{"compound": "Co8 N1", "space_group": "No. 225", "method": "PBEsol", "lowest optical phonon frequency at Γ (imaginary shown as negative) [cm^-1]": 119.1}
{"compound": "phi-AgIn2", "space_group": "No. 140", "system": "Lu atom occupying an In lattice site (Lu(In)), 1 out of 16", "method": "PBEsol", "DOS within ~0.4 eV of E_F [states/eV per atom]": 0.383}
{"compound": "Ir1 Mo3 Pt2", "space_group": "No. 10", "method": "v2-sregTM", "DOS within ~0.4 eV of E_F [states/eV per atom]": 0.594}
{"compound": "K1 Sc1 Te4", "space_group": "No. 125", "method": "r2SCAN", "E_f [eV per atom]": -0.96}
{"compound": "Co1 Nb3 Rh1 V3", "space_group": "No. 146", "method": "PBEsol", "average volume per atom [A^3/atom]": 14.5}
{"compound": "Mo3 Ni1 Ru2 (11-20) surface", "space_group": "No. 187", "system": "4.1 Å thin film", "method": "HISS", "computed band gap [eV]": 0.00}
{"compound": "C4 Mo1 Ti3", "space_group": "No. 12", "method": "BEEF-vdW", "remark": "doubtful: it includes the strain energy of another functional's geometry", "E_f [eV per atom]": -0.70}
{"compound": "Cd4 La1 Mg2 Y1", "space_group": "No. 123", "method": "r2SCAN", "elastic stiffness coefficient c33 [GPa]": 77.26, "elastic stiffness coefficient c44 [GPa]": 37.61, "enthalpy of mixing ΔH_mix from the P4/mmm end members LaYCd6 and LaYMg6 [meV/atom]": -99.64, "Poisson's ratio ν_H in the Hill approximation": 0.291, "speed of sound (longitudinal, polycrystalline) [km s⁻¹]": 3.843, "shear sound speed (polycrystalline) [km s⁻¹]": 2.087}
{"compound": "ZrAu2Ga", "space_group": "Fm-3m", "method": "r2SCAN", "lattice parameter along the a axis [Å]": 6.620, "D_calc [g/cm3]": 12.71, "average nearest-neighbor distance ⟨d_NN⟩ [Å]": 2.866, "shortest nearest-neighbor distance [Å]": 2.866}
{"compound": "MgPdGa", "space_group": "P-62m", "method": "r2SCAN", "lattice parameter along the a axis [Å]": 7.386, "unit cell dimension c [Å]": 3.084, "D_calc [g/cm3]": 6.854, "average nearest-neighbor distance ⟨d_NN⟩ [Å]": 2.684, "shortest nearest-neighbor distance [Å]": 2.637}
{"compound": "Pt1 Sc6 Te2", "space_group": "No. 189", "method": "PBEsol", "E_f [eV per atom]": -0.92}
{"compound": "Ag2 Al3", "space_group": "No. 166", "system": "neutral Al vacancy defect (Vac(Al)) (next to 3 Ag and 9 Al), 35-site supercell", "method": "OFR2", "DOS within ~0.4 eV of E_F [states/eV per atom]": 0.346}